Computed values

[Fe(C$_{6}$H$_{4}$O$_{2}$)(OH)(H$_{2}$O)$_{3}$]⁰(aq), distorted octahedral, sextet, ligand bound by 2 phenolic O; ligand, in any protonation state: catecholate by B3LYP-D4/C-PCM with no outer waters → highest harmonic frequency 3831 cm^-1